Q: What does PBEsol give for ordered Ba0.5Ca0.5SnO3 [#123]?
A: The average volume per atom is 13.6 Å3/atom.

Q: What does GW (G0W0 from PBE) give for zinc-blende CdTe [F-43m]?
A: The calculated smallest valence-to-conduction band gap at the same k-point is 1.204 eV.
Experimentally, CdTe (F-43m) has a band gap of 1.45 eV (bulk).

Q: What does MACE-MPA-0 (machine-learned potential) give for CsCrS2 [R-3m]?
A: The formation energy per atom is -0.82 eV/atom.

Q: What does PET-OMat-S (machine-learned potential) give for AlN2Zr [#164]?
A: The average volume per atom is 10.7 Å3/atom.

Q: What does r2SCAN give for a 2D sheet of MoSeTe?
A: The calculated E_gap is 1.31 eV.

Task: estimate the PBE result for TiWO5 [Pmn21] (-2.4% biaxial strain in the (001) plane).
Answer: ΔE vs. the undeformed cell 13.42 meV/atom and average in-plane stress (tensile positive) -6.673 GPa

Task: estimate the PET-OMat-S+D3(BJ) (machine-learned potential) result for AlAsBN [#187] (+2% strain along [11-20], no Poisson relaxation).
Answer: ΔE vs. the undeformed cell 7.061 meV/atom and uniaxial tensile stress (negative in compression) 7.450 GPa

Task: estimate the SevenNet-0 (machine-learned potential) result for MoN2Zr [#164] (+1% (0001) biaxial strain).
Answer: average volume per atom 11.1 Å3/atom

Task: estimate the SevenNet-l3i5 (machine-learned potential) result for F6HgRb2W [#225] (remark: without LO-TO splitting).
Answer: maximum zone-center phonon frequency (no LO-TO splitting) 582 cm⁻¹

Q: What does PBE+U give for NiO3Sb [#146] (remark: doubtful)?
A: The me* is 0.90 mₑ.

Task: estimate the PBE result for Al6Se7 [#11] (-1% (100) biaxial strain).
Answer: a-axis lattice constant 8.930 angstrom, b lattice parameter 3.785 angstrom, lattice constant c 16.71 angstrom, ρ_calc 4.268 g/cm^3, average nearest-neighbor distance ⟨dNN⟩ 2.544 angstrom and d_min(Se–first shell) 2.482 angstrom

Q: What does BLYP give for L12 AuCu3 (-0.8% (001) biaxial strain)?
A: The near-Fermi-level density of states (DOS, window half-width ≈ 0.2 eV) is 0.292 states/eV per atom, the ΔE vs. the undeformed cell is 0.342 meV/atom and the average in-plane stress (tensile positive) is -0.632 GPa.